Computed values

(10-14) RbScS2 surface [R-3m, #166]
functional: DFT-r2SCAN
E_vac − E_VBM: 4.63 eV

(100) Nd2SnS4 surface [I-42d, #122]
functional: DFT-r2SCAN
remark: 4f levels left out
E_vac − E_VBM: 4.80 eV

(110) Cs2RbBiTe3 surface [P213, #198]
functional: r²SCAN+rVV10
E_vac − E_VBM: 4.43 eV

(100) spinel MnRh2O4 surface
functional: r²SCAN+U
E_vac − E_VBM: 4.30 eV

(100) SiC surface [Pnma, #62]
functional: DFT-r2SCAN
E_vac − E_VBM: 4.95 eV
experiment: SiC (cubic, F-43m): ionisation energy = 7 eV (photoemission threshold)

CaTe2 [Pnnm], (101) surface
functional: DFT-r2SCAN
E_vac − E_VBM: 5.34 eV

(100) LiZnPSe4 surface [I-4, #82]
functional: r²SCAN+rVV10
E_vac − E_VBM: 6.02 eV

CsK2As [Fm-3m], (111) surface
functional: r²SCAN+rVV10
E_vac − E_VBM: 1.82 eV

(110) LaTh2CuAs4 surface [I-42d, #122]
functional: DFT-r2SCAN
E_vac − E_VBM: 4.60 eV

NaGeTe2 [P2/c], (100) surface
functional: r²SCAN+rVV10
E_vac − E_VBM: 4.15 eV

(102) BiCuOSe surface [P4/nmm, #129]
functional: r²SCAN+rVV10
E_vac − E_VBM: 4.09 eV

(110) BaY2(O2)F6 surface [C2/m, #12]
functional: r²SCAN+rVV10
E_vac − E_VBM: 5.48 eV

ZnSb2 [C2/c], (11-1) surface
functional: DFT-r2SCAN
E_vac − E_VBM: 4.39 eV

ZnBeS2 [Pna21], (010) surface
functional: DFT-r2SCAN
E_vac − E_VBM: 6.56 eV

(110) CdAs2 surface [C2221, #20]
functional: DFT-r2SCAN
E_vac − E_VBM: 4.75 eV

(0001) Sc2Se3 surface [R-3c, #167]
functional: DFT-r2SCAN
E_vac − E_VBM: 6.81 eV

(100) TlAsO3 surface [P21/c, #14]
functional: DFT-r2SCAN
E_vac − E_VBM: 6.97 eV

(010) CuBS2 surface [Pna21, #33]
functional: DFT-r2SCAN
E_vac − E_VBM: 5.54 eV

Cs2MgTiSi2 [P-4m2], (001) surface
functional: DFT-r2SCAN
E_vac − E_VBM: 0.79 eV

(011) WO3 surface [P2/c, #13]
functional: DFT-r2SCAN
E_vac − E_VBM: 8.24 eV

AlHfTe3 [R-3], (0001) surface
functional: DFT-r2SCAN
E_vac − E_VBM: 5.12 eV

(101) Cs3TlSb2 surface [C2/m, #12]
functional: DFT-r2SCAN
E_vac − E_VBM: 2.64 eV

(010) GaSCl surface [Pmn21, #31]
functional: r²SCAN+rVV10
E_vac − E_VBM: 7.95 eV

In2Al3BiSb4 [R3m], (11-20) surface
functional: r²SCAN+rVV10
E_vac − E_VBM: 4.84 eV